DFT results

Task: estimate the r²SCAN+U result for the (0001) surface of Al4Cr2O9 in P-3c1 (ending in Al over 3 O, from the bulk band edges).
Answer: ionization potential 6.0 eV

Q: What does DFT-HSE06 give for the (011) surface of BaDyCuTe3 in Cmcm (ending in Cu over Te, from the bulk band edges) (remark: 4f levels left out)?
A: The electron affinity χ is 4.2 eV.

Task: estimate the DFT-HSE06 result for an O self-interstitial (Oᵢ) in Bi₆SeO₁₂ in R3̄, #148.
Answer: trap level Et − Ev (2+/1+) 0.76 eV, trap depth Ec − Et (2+/1+) 2.26 eV, trap level Et − Ev (1+/0) 0.95 eV, trap depth Ec − Et (1+/0) 2.07 eV, trap level Et − Ev (0/1-) 1.08 eV and trap depth Ec − Et (0/1-) 1.95 eV

Task: estimate the r²SCAN+rVV10 result for a (1̄21)-oriented surface of Tm₂(C₂O₄)₃·6H₂O in P1̄, #2 (outermost layer TmC₂O₆H₅, subsurface CO₃H, from the bulk band edges) (remark: 4f levels left out).
Answer: electron affinity χ 3.6 eV

Q: What does DFT-HSE06 give for a complex of a Ca substitutional on Zr and a Cl substitutional on O (Ca(Zr)–Cl(O)) in baddeleyite (zirconium(IV) oxide) (remark: shallow levels aren't counted)?
A: The most negative thermodynamically stable charge state is -2 e.

Q: What does DFT-r2SCAN give for a (100)-oriented surface of L10 RhV (outermost layer a half layer of Rh, subsurface V)?
A: The workfunction is 4.1 eV.

Q: What does DFT-HSE06 give for a complex of substitutional Pt and a vacancy (Pt(Si)–V(Si)) in diamond cubic elemental silicon (remark: shallow levels aren't counted)?
A: The charge state stable across the entire band gap is -2 e.

Task: estimate the DFT-r2SCAN result for the (100) surface of AgZrO(AsO4) in C2/c (ending in O over O and AgZrOAs, from the bulk band edges).
Answer: ionization potential 6.5 eV